Computed values

amorphous Ga-Zn mixed oxide with a molar Ga-to-Zn ratio of 2:1, O atom (bonded to 1 Ga and 2 Zn; 3.88 Å from the defect) at interstitial H (charge -1; as a hydroxyl; nearest metals Zn at 2.6 Å, Zn at 2.6 Å, Zn at 2.6 Å, Zn at 2.7 Å and Zn at 2.7 Å) by LAK on r²SCAN geometries (remark: such values missed their lab check; a learned potential made the glass; metals trap two of the electrons, and in HSE06 such forms are almost never as stable as charge +1; includes a lasting rearrangement of the glass) → ¹⁷O quadrupolar coupling constant C_Q 5.09 MHz
gaseous AlMe2Cl(AsH3) by PBE0-D3(BJ) → permanent electric dipole moment 3.99 D, HOMO level -7.44 eV, calculated E_gap (HOMO-LUMO) 6.65 eV, E_ZPE 254.2 kJ mol⁻¹, S⦵(298 K) 434 J/(mol K), ω of the strongest IR band (harmonic) 683 cm-1
free-standing α-Ga2O3(11-20) slab (corundum, R-3c) with 4 cation layers, indexed on a 5.0 × 5.0 × 13.4 Å cell, bare by one-shot HSE06 on r²SCAN+rVV10 orbitals and geometries (remark: not checked against measurements; it may have no barrier to the lower form; only metastable; the k-mesh can miss a band edge) → bulk-referenced EA on the higher-vacuum-level side of the slab 4.85 eV, EA (bulk band edge, lower-vacuum-level surface) 4.57 eV
barium-doped ZrO2 in the polar Pca2_1 phase, Ba on 3.12% of cation sites with compensating V_O on 1.56% of O sites, (111) film at -2% biaxial strain, one quasi-random Zr31BaO63 cell, single domain, axis 1 the long one and 3 along the polarization as counted from fluorite by GGA-PBEsol (remark: not checked against measurements) → piezoelectric coefficient e33 -2.26 C m⁻², piezoelectric coefficient e31 -1.26 C m⁻², piezoelectric coefficient e32 -2.26 C m⁻², piezoelectric coefficient e15 -0.17 C m⁻², piezoelectric coefficient e24 0.72 C m⁻²
reaction TiF2(NH3)(g) + e⁻ → TiF2⁻(g) + NH3(g) by CCSD(T)//ωB97X-D3(BJ) (remark: not checked against measurements) → thermodynamic energy threshold E_thr at 0 K 0.15 eV
(2×1) Si(001) with H termination everywhere else, band of the symmetric Si-H stretch of SiH2 bonded to Cl and Ge (one mode per cell) at the reacting site after the step SiH2Cl2(g) → SiH2Cl* + Cl* (at the two atoms of one dimer (bare Si and bare Ge)), 2.4 nm² cell by r²SCAN+rVV10 (remark: not checked against measurements; this method's intensities are noisy on Si and Ge, and weak ones by twofold or more; the product may have lower forms) → out-of-plane IR intensity per cell 0.2 km/mol
(101) face of alpha-cristobalite SiO2 carrying 4.9 hydroxyls per square nanometre as single silanols, C atom (in C2H8NSi; bonded to 3 H and N; one of 2 alike) of the adsorbed product of the step O-SiH(NMe2)2* → O-SiH2(NMe2)* + MeN=CH2 (earlier: SiH(NMe2)3 binds at O-H and loses NMe2 as HNMe2), coverage 0.61 per nm² by PBEsol ΔSCF on r²SCAN+rVV10 geometries (remark: not checked against measurements; the product may have lower forms) → EB(C 1s) − EB(C 1s, C bonded to 3 H and N in gas-phase SiH(NMe2)3) 0.26 eV
the reaction Al(CH3)F* → AlF* + CH3* on Al/Ir-terminated IrAl(110) by r²SCAN+rVV10//rev-vdW-DF2 (remark: the same calculation in rev-vdW-DF2 missed its lab check) → transition-state energy relative to the adsorbed reactant 0.85 eV